Calculated properties

1. Ni (nickel): r²SCAN elastic Debye temperature 519.7 K; vs experiment: Debye temperature = 450 K (low-temperature value)
2. monoclinic ordered In0.4Ga0.6P (space group #5): SevenNet-l3i5 (machine-learned potential) elastic Debye temperature 344.1 K